Calculated properties

DD-PBE0 on HSE06 geometries run on monoclinic indium gallium zinc oxide [P2/m, no. 10], defect pair of Hf at the In position and a Ga monovacancy, Ga and Zn ordered in rows, charge -1, spin 1/2, on the In site with 6 O at a mean 2.19 Å, about C1 symmetry, nucleus: Zn with 4 O at 1.95 to 2.00 Å, 1.96 Å from the atom with the most spin, the lower in isotropic coupling's size of 2 such finished: quadrupole coupling eQVzz/h of ⁶⁷Zn = 11.4 MHz, net spin on the atom (in its Voronoi cell) = 0.007 electrons
DD-PBE0 on HSE06 geometries run on B4 zinc monoxide, defect pair of Cu at the Zn position and a Zn monovacancy, charge 0, spin 3/2, about C1 symmetry, nucleus: Zn with 4 O at 1.94 to 2.01 Å, 3.18 Å from the atom with the most spin (remark: sensitive to the k-mesh) finished: quadrupole coupling eQVzz/h of ⁶⁷Zn = 16.3 MHz, net spin on the atom (in its Voronoi cell) = 0.010 electrons